Computed values

Compound & Case & Method & Remark & Thermochemical threshold energy at 0 K [eV] \\
\hline
SiClBrI⁺ formation from gas-phase SiFClBrI (e⁻ + SiFClBrI → SiClBrI⁺ + F + 2e⁻) & - & r2SCAN-D4//ωB97X-D3(BJ) & not checked against measurements & 13.84 \\
SiF$_2$(NH$_3$)⁺ formation from gas-phase SiF$_3$(NH$_3$) (e⁻ + SiF$_3$(NH$_3$) → SiF$_2$(NH$_3$)⁺ + F + 2e⁻) & - & r2SCAN-D4//ωB97X-D3(BJ) & not checked against measurements & 12.29 \\
gas-phase ion-pair dissociation e⁻ + SbOBr$_2$ → SbBr$_2$⁺ + O⁻ + e⁻ & - & CCSD(T)//ωB97X-D3(BJ) & not checked against measurements & 9.59 \\
gas-phase dissociative electron attachment e⁻ + InMe(nBu) → In(nBu)⁻ + CH3 & - & ωB97M-V//ωB97X-D3(BJ) & not checked against measurements & 1.00 \\
the gas-phase dissociative ionization e⁻ + Sn(CH2SiMe3)Cl3 → SnCl3 + CH2SiMe3⁺ (rearranged) + 2 e⁻ & - & B2GP-PLYP-D3(BJ)//ωB97X-D3(BJ) & not checked against measurements & 9.50 \\
gas-phase dissociative ionization e⁻ + SbH2Ph → SbH2⁺ + Ph + 2 e⁻ & - & CCSD(T)//ωB97X-D3(BJ) & not checked against measurements & 11.42 \\
gas-phase dissociative ionization e⁻ + GaF3(NCMe) → GaF2(NCMe)⁺ + F + 2 e⁻ & NCMe: acetonitrile & ωB97M-V//ωB97X-D3(BJ) & not checked against measurements & 12.33 \\
the gas-phase dissociative ionization e⁻ + WCl2(NH2) → WCl2 + NH2⁺ + 2 e⁻ & - & r2SCAN-D4//ωB97X-D3(BJ) & not checked against measurements; a ground state's spin is unsure & 15.29 \\
dissociative electron attachment to gas-phase VOCl$_3$ yielding VOCl$_2$⁻ + Cl & - & ωB97M-V//ωB97X-D3(BJ) & not checked against measurements; unsure, as CCSD(T) disagrees & 0.03 \\
the gas-phase ion-pair formation e⁻ + IrCp(CO)(py) → IrCp(py)⁻ (rearranged) + CO⁺ + e⁻ & py: pyridine & ωB97M-V//ωB97X-D3(BJ) & not checked against measurements & 15.30 \\
gas-phase dissociative electron attachment e⁻ + SiHEt → SiH⁻ + C2H5 & - & r2SCAN-D4//ωB97X-D3(BJ) & not checked against measurements & 1.27 \\
gas-phase dissociative electron attachment e⁻ + AlH(SiMe3) → AlH⁻ + SiMe3 & - & r2SCAN-D4//ωB97X-D3(BJ) & not checked against measurements & 1.26 \\
CHClBr + Cl⁺ + 2e⁻ channel in the electron ionization of gas-phase CHCl$_2$Br & - & PBE0-D3(BJ)//ωB97X-D3(BJ) & - & 16.06 \\
gas-phase electron-impact dissociative ionization e + AlH$_3$(AsH$_3$) → AlH$_3$⁺ + AsH$_3$ + 2e & - & r2SCAN-D4//ωB97X-D3(BJ) & not checked against measurements & 10.67 \\
the gas-phase dissociative ionization e⁻ + GeCl → Ge + Cl⁺ + 2 e⁻ & - & B2GP-PLYP-D3(BJ)//ωB97X-D3(BJ) & not checked against measurements; an atom's spin-orbit lowering may be too small & 16.92 \\
gas-phase ion-pair dissociation e⁻ + MoO$_2$ClI → MoO$_2$I⁺ + Cl⁻ + e⁻ & - & PBE0-D3(BJ)//ωB97X-D3(BJ) & not checked against measurements & 9.68 \\
gas-phase dissociative electron attachment e⁻ + InMe2I → InMeI⁻ + CH3 & - & CCSD(T)//ωB97X-D3(BJ) & not checked against measurements & 0.33 \\
EI fragmentation CH$_2$FCF$_2$ + e⁻ → [CH$_2$F]⁺ + CF$_2$ + 2e⁻ (gas phase) & parent molecule: 1,1,2-trifluoroethyl radical & CCSD(T)//ωB97X-D3(BJ) & not checked against measurements & 11.33 \\
the gas-phase dissociative electron attachment e⁻ + TeEt2 → TeEt + C2H5⁻ & - & ωB97M-V//ωB97X-D3(BJ) & not checked against measurements & 2.35 \\
gas-phase dissociative ionization e⁻ + NiCl2(SMe2) → NiCl(SMe2)⁺ + Cl + 2 e⁻ & - & B2GP-PLYP-D3(BJ)//ωB97X-D3(BJ) & not checked against measurements & 10.92 \\
dissociative electron attachment to gas-phase C$_2$F yielding CF⁻ + C & parent molecule: fluoroethynyl radical & CCSD(T)//ωB97X-D3(BJ) & not checked against measurements & 4.69 \\
the gas-phase ion-pair formation e⁻ + MnCl(CO)4 → Mn(CO)4⁺ + Cl⁻ + e⁻ & - & PBE0-D3(BJ)//ωB97X-D3(BJ) & not checked against measurements; a ground state's spin is unsure & 7.25 \\
gas-phase EI fragmentation pathway RuHCl3 + e⁻ → RuCl3 + H⁺ + 2e⁻ & - & CCSD(T)//ωB97X-D3(BJ) & not checked against measurements; some of this molecule's thresholds have a large triples correction; a ground state's spin is unsure & 15.99 \\
gas-phase dissociative ionization e⁻ + Pt(CO)2(SMe2) → Pt(CO)(SMe2)⁺ + CO + 2 e⁻ & - & PBE0-D3(BJ)//ωB97X-D3(BJ) & not checked against measurements & 8.73 \\
gas-phase ion-pair formation e⁻ + ZrCpCl → ZrCl⁺ + Cp⁻ + e⁻ & - & r2SCAN-D4//ωB97X-D3(BJ) & not checked against measurements & 9.73 \\
gas-phase dissociative ionization e⁻ + Rh(Me-amd)2 → Rh(Me-amd) + Me-amd⁺ (rearranged) + 2 e⁻ & Me-amd: N,N'-dimethylacetamidinato & ωB97M-V//ωB97X-D3(BJ) & not checked against measurements; a ground state's spin is unsure & 12.04 \\
gas-phase dissociative electron attachment e⁻ + Nb(NtBu)(NEt2)3 → Nb(NtBu)(NEt2)2⁻ + NEt2 & - & ωB97M-V//ωB97X-D3(BJ) & not checked against measurements & 3.07 \\
gas-phase ion-pair formation e⁻ + SiCl(OMe)3 → Si(OMe)3⁺ + Cl⁻ + e⁻ & - & r2SCAN-D4//ωB97X-D3(BJ) & not checked against measurements & 7.68 \\
dissociative electron attachment to gas-phase NiCl$_2$(THF) yielding Cl and NiCl(THF)⁻ as a loosely bound ion–neutral complex & thf: tetrahydrofuran & B2GP-PLYP-D3(BJ)//ωB97X-D3(BJ) & not checked against measurements; a ground state's spin is unsure & 3.45 \\
gas-phase dissociative electron attachment e⁻ + Si(O)MeCl → SiOCl⁻ + CH3 & - & PBE0-D3(BJ)//ωB97X-D3(BJ) & not checked against measurements & 0.56 \\
formation of the IrO$_2$⁺/OH⁻ ion pair in electron collisions with free IrO$_2$(OH) molecules & - & B2GP-PLYP-D3(BJ)//ωB97X-D3(BJ) & not checked against measurements & 12.11 \\
capture of a free electron by vapor-phase TiF$_2$(OH)$_2$ with dissociation to TiF$_2$(OH)⁻ + OH & - & r2SCAN-D4//ωB97X-D3(BJ) & not checked against measurements & 4.15 \\